DFT results

- a-InGaZnO<sub>4</sub> obtained at a quenching rate of 270 K ps⁻¹, O atom (bonded to 1 In and 2 Ga; 1.73 Å from the defect) at interstitial H (charge +1; as a hydroxyl; nearest metals Ga at 2.4 Å, Zn at 2.6 Å, Ga at 2.6 Å, In at 2.7 Å and In at 2.7 Å): LAK on r2SCAN geometries (remark: such values missed their lab check; a learned potential made the glass) ¹⁷O NMR quadrupolar coupling parameter C_Q 3.62 MHz